DFT results

Crystal & System & Functional & Remark & Energy above the wurtzite phase [meV per formula unit] \\
\hline
zinc blende GaN with Zn on 25% of the cation sites and Mo on 8.33% of the cation sites & stress-free, one quasi-random Ga32Zn12Mo4N48 cell & PBEsol & not checked against measurements; an electronic state is unsure; a structure has almost no gap, so the k-mesh may be too coarse & -35.1 \\